Simulation summary

With CHGNet 0.3.0 (machine-learned potential), we obtain for Au4In3Sn (Pmm2) (-3.6% uniaxial strain along [001]) a strain energy of 0.187 meV/atom and a longitudinal stress in uniaxial tension (+) or compression (−) of -0.010 GPa. With PET-MAD-S 1.6+D3(BJ) (machine-learned potential), we obtain for Bi3Te2Se (P3m1, #156) ((0001) plane strained biaxially by -2.4%, remaining dimensions unchanged) a strain energy of 10.69 meV/atom and a mean in-plane stress σ∥ (positive = tensile) of -2.265 GPa. Calculations on a nanosheet of gallium telluride (both in-plane lattice constants changed by +0.5%) with PET-OMat-S (machine-learned potential) yield a strain energy of 0.322 meV/atom and an avg. in-plane σ2D (tension > 0) of 0.246 N/m. Calculations on GaAl2N3 (P3m1) (+0.75% biaxial strain in the (10-10) plane) with DFT (PBE) yield a strain energy of 1.506 meV/atom and a mean in-plane stress σ∥ (positive = tensile) of 2.874 GPa. With DFT (PBE), we obtain for a sheet of HfTiSe4 (+1.5% biaxial strain in its plane) a strain energy of 3.311 meV/atom and an avg. in-plane σ2D (tension > 0) of 1.060 N/m. With DFT (PBEsol), we obtain for t-hafnium oxide ((001) plane strained biaxially by -3.6%) a strain energy of 58.30 meV/atom and a mean in-plane stress σ∥ (positive = tensile) of -24.77 GPa. With PET-OMAD-S (machine-learned potential), we obtain for InAlSb2 (P3m1) (+1% uniaxial strain along [11-20]) a strain energy of 0.535 meV/atom and a longitudinal stress in uniaxial tension (+) or compression (−) of 0.570 GPa. With r2SCAN meta-GGA, we obtain for indium antimonide ((001) plane strained biaxially by +3%) a strain energy of 11.03 meV/atom and a mean in-plane stress σ∥ (positive = tensile) of 1.647 GPa. With SevenNet-0 (machine-learned potential), we obtain for Hf2TiVO8 (Cm, #8) ((100) plane strained biaxially by +1%) a strain energy of 1.802 meV/atom and a mean in-plane stress σ∥ (positive = tensile) of 2.147 GPa. With GFN1-xTB (tight binding), we obtain for titanium dioxide (P3121, #152) (uniaxial [0001] strain of +1.5%, laterally clamped) a strain energy of 1.062 meV/atom and a longitudinal stress in uniaxial tension (+) or compression (−) of 1.325 GPa. Calculations on LiInIr4O8 (F-43m) (-1% biaxial strain in the (001) plane) with PET-MAD-S 1.6 (machine-learned potential) yield a strain energy of 1.373 meV/atom and a mean in-plane stress σ∥ (positive = tensile) of -1.804 GPa. With PET-OMat-S (machine-learned potential), we obtain for ordered CuIn0.5Al0.5O2 (P-6m2, #187) (uniaxial strain ∥ [0001]: -1%) a strain energy of 1.213 meV/atom and a longitudinal stress in uniaxial tension (+) or compression (−) of -3.240 GPa.